DFT results

| Formula | Case | Theory | Remark | Result |
|---|---|---|---|---|
| otherwise clean Si(001)-2×1 with in-plane strain ε∥ = +3.0% | reaction SiH2* → SiH* + H* (decomposition of an adsorbed fragment; the group's H moves to a surface Si atom that is bonded to its site) bridging neighbouring atoms of two dimers in one row (Si and Si), slab model with a 2.51 nm² lateral cell | r²SCAN+rVV10 | a bare dimer is flat rather than buckled in some state; on this stretched face a flat dimer may be lower; the reference surface isn't in its lowest form | ZPE correction to the activation barrier, measured from the start of the path -0.10 eV |
| α-cristobalite SiO2(101) with 4.9 single silanols per nm² | reaction O-SiMe2(NMe2)* + N2O → O-SiMe(NMe2)(OMe)* + N2 (oxidant's insertion; following O-H* + SiMe2(NMe2)2 → O-SiMe2(NMe2)* + HNMe2; the grafted Si is bonded to one O of the surface), 1.63 nm² cell | r²SCAN+rVV10 | - | zero-point correction to E$_a$ from the adsorbed state -0.07 eV; ΔZPE of the transition state relative to the separated reactants -0.05 eV; zero-point vibrational energy (ZPVE) correction to the adsorption energy of the reactant before it reacts 0.02 eV; zero-point energy correction to the reaction energy from the separated reactants to the separated products 0.01 eV |